Calculated properties

Task: estimate the r2SCAN on r2SCAN+rVV10 geometries result for an O atom (bonded to N, and to Mo of the surface) of intact adsorbed N2O on Mo(110), with half a layer of O in threefold hollows (2×1) (coverage 0.89 per nm²) (remark: at best metastable, as a reacted form is lower).
Answer: Bader charge on O in the ground state -0.54 e, Bader charge on O in the core-hole state, including the charge of the hole -0.42 e and increase in the adsorbate's Bader electron population with the core hole (an overestimate of the charge transfer) 0.80

Q: What does DD-RSH-CAM give for Pt substituting for Ge in ordered Ge0.25Si0.75 in #115 (alloy with an ordered atomic arrangement)?
A: The shortest Pt–Si separation, defect charge +1 is 2.34 angstrom, the distance of the Pt atom from the lattice site, charge +1 is 0.04 angstrom, the shortest Pt–Si separation, defect charge 0 is 2.33 angstrom, the distance of the Pt atom from the lattice site, charge 0 is 0.03 angstrom, the shortest Pt–Si separation, defect charge -1 is 2.32 angstrom and the distance of the Pt atom from the lattice site, charge -1 is 0.03 angstrom.

Task: estimate the DFT (r2SCAN) result for an O atom (bonded to 2 In, 1 Ga and 1 Zn at 1.99 to 2.34 Å) in a-InGaZnO4 (cooling rate 3 K/ps) (quenched structure 4, no defects) (remark: such values missed their lab check; a learned potential made the glass).
Answer: ¹⁷O quadrupole coupling constant (C_Q) 4.99 MHz and quadrupole asymmetry parameter η 0.78

Q: What does DFT (r2SCAN) give for an O atom (bonded to 3 Ga at 1.86 to 1.89 Å) in amorphous indium gallium oxide with an atomic In:Ga ratio of 1:5 (quenched structure 2, no defects) (remark: such values missed their lab check; a learned potential made the glass)?
A: The ¹⁷O quadrupole coupling constant (C_Q) is 4.99 MHz and the quadrupole asymmetry parameter η is 0.49.

Task: estimate the r2SCAN+rVV10//rev-vdW-DF2 result for scission of Pt(CH3)2(CO)2* into Pt(CH2)(CH3)(CO)2* and H* on the (011) face of PtSi terminated by Si (axes b < a < c) (remark: this method puts whole depositions too far uphill).
Answer: energy change of the surface reaction, each species adsorbed on its own -1.11 eV

Task: estimate the DFT (r2SCAN) result for a free-standing wire, 0.95 nm across and running along [010], of titanium disilicide in #70 (a < b < c setting, 42 atoms per wire unit cell, composition Ti14Si28).
Answer: bond deficit of the ideal cut normalised to the bulk bond count (r_cut = 3.06 Å) 26 % and share of atoms with fewer nearest neighbours than in the bulk (ideal cut) 71 %

Q: What does r2SCAN+rVV10 give for HfCl4 adsorbed on a full inhibitor layer of CF3COOH (bound by CF3COOH + OH* → C2O2F3* + H2O; 4.2 per nm²), less one molecule per cell, on non-crystalline HfO2 with 6.7 surface OH groups per square nanometer (in-plane cell area 1.19 nm²) (remark: one patch of a glass that a learned potential made)?
A: The minimum Hf(molecule)–F(inhibitor) distance is 2.64 angstrom, the minimum interatomic distance between Hf of the adsorbed molecule and O of the substrate surface is 2.58 angstrom, the minimum Hf(molecule)–O(inhibitor) distance is 2.39 angstrom, the z-position of the precursor Hf relative to the top heavy atom of the undisturbed layer is -0.8 angstrom and the net Bader charge of the adsorbed molecule is 0.05 e.

Task: estimate the HSE06-D3(BJ) on r2SCAN+rVV10 geometries result for one Ne atom on free-standing monolayer 1H-MoS2 with one Mo vacancy (remark: r2SCAN+rVV10 missed its lab check on the few such cases measured).
Answer: adsorption energy E_ads in the physisorbed state (negative when bound) -0.048 eV and energy in the potential well inside the pore with respect to the isolated gas species 1.61 eV

Q: What does RPBE ΔSCF on r2SCAN+rVV10 geometries give for a surface Ru atom (bonded to 2 H and 9 Ru, and to C of the adsorbate; 0.1 Å above the adsorbate-free surface's top heavy atom) beside reacted 3-hexyne (turned into C6H11 (with H from the slab, on H and Ru)) on Ru(0001)-(1×1)-H with H in all fcc hollows (adsorbed at an areal density of 0.99/nm²) (remark: its lab check passed, but had no case like this; other products may be lower)?
A: The binding energy of the Ru 3d5/2 photoemission line (zero at the Fermi level, calibrated using one measured line) is 279.85 eV and the ΔBE(Ru 3d5/2) vs. the substrate peak is -0.14 eV.

Q: What does B2GP-PLYP-D3(BJ)//ωB97X-D3(BJ) give for the gas-phase dissociation IrCp(CO)(PMe3) → Ir(CO)(PMe3) + Cp (remark: not checked against measurements)?
A: The 0 K bond dissociation energy is 4.27 eV.

Q: What does ωB97M-V//ωB97X-D3(BJ) give for the gas-phase dissociation SiH2(NCMe) → SiH(NCMe) + H (NCMe: acetonitrile) (remark: not checked against measurements)?
A: The 0 K bond dissociation energy is 3.17 eV.

Q: What does r2SCAN+rVV10 give for one Ne atom in hydrogenated amorphous SiCN with 39 atomic percent hydrogen (simulated as Si36N22C28H54) (saddle point at a single cell's diffusion bottleneck, whose center is 2.17 Å from the closest atom of the guest-free glass, closest contact d(Ne–H) = 2.28 Å) (remark: the glass is a bond-switching model)?
A: The Bader charge on Ne is -0.03 e, the maximum displacement d_max of any glass atom is 0.19 angstrom and the glass-network distortion energy ΔE_dist is 0.02 eV.

Task: estimate the r2SCAN+rVV10 result for the reaction Mo(cht)(CO)3 → Mo(cht)(CO)2* + CO (Mo(cht)(CO)3 = tricarbonyl(cycloheptatriene)molybdenum) on non-crystalline Al2O3 with 7.2 surface OH groups per square nanometer (in-plane cell area 1.11 nm²) (remark: one patch of a glass that a learned potential made; the slab has a lower form).
Answer: QTAIM charge of the reacting O atom at the transition state -1.40 e, QTAIM charge of the reacting Mo atom at the transition state 1.48 e and QTAIM charge of the reacting C atom at the transition state 1.05 e

Task: estimate the PBE0-D3(BJ)/SMD//B3LYP-D4 with no outer waters result for the reaction [Co(C6H4O2)(H2O)4] + C6H4O2²⁻ ⇌ [Co(C6H4O2)2]²⁻ + 4 H2O in aqueous solution (ligand, in any protonation state: catecholate) (remark: the same calculation in ωB97M-V/SMD missed its lab check; the method's mean absolute error on like measurements is 8.8 log units).
Answer: log10 K_assoc at T = 25 °C 22.5

Task: estimate the rev-vdW-DF2 result for the surface dissociation step CHC* + * → C2* + H* on Al/Ni-terminated NiAl(110) (remark: this method missed its lab check).
Answer: activation barrier relative to the adsorbed reactant 1.29 eV

Q: What does PBEsol+SOC + Landauer transport give for the W-rich antiphase boundary on (0 0 1) with displacement vector 1/3[0 0 -1] in C11b WSi2 (remark: the same calculation in r2SCAN missed its lab check on pure metals' clean boundaries; sensitive to the cell, as the crystal has few channels)?
A: The RA is 16.3 fΩ m², the electron reflection coefficient R (mean) is 70.6 % and the area-normalised Landauer conductance, G/A is 0.04323 ×10¹⁵ S/m².